Q: What does DFT (r2SCAN) give for Y3MgAl (Cmcm)?
A: The electrons outside the atoms per formula unit is 0.15.

Task: estimate the r2SCAN+rVV10 result for Ba9Bi3N2 (P-3m1).
Answer: electrons outside the atoms per formula unit 0.27

Task: estimate the DFT (r2SCAN) result for the Ca-Cu-In compound Ca12Cu5In (Immm, #71).
Answer: electrons outside the atoms per formula unit 1.70

Q: What does DFT (r2SCAN) give for MgZr2TiC (magnesium zirconium titanium carbide) (P4/mmm, #123)?
A: The electrons outside the atoms per formula unit is 0.02.

Task: estimate the DFT (r2SCAN) result for the Y-Mg-Co compound YMg2Co (P-1, #2).
Answer: electrons outside the atoms per formula unit 0.11

Task: estimate the r2SCAN+rVV10 result for Cs6InS4 (cesium indium sulfide) (P63mc, #186).
Answer: electrons outside the atoms per formula unit 0.27

Q: What does DFT (r2SCAN) give for Zr8Ta (I4/mmm)?
A: The electrons outside the atoms per formula unit is 0.03.

Task: estimate the DFT (r2SCAN) result for the Sc-Zr-In compound Sc3ZrIn (C2/m, #12).
Answer: electrons outside the atoms per formula unit 0.07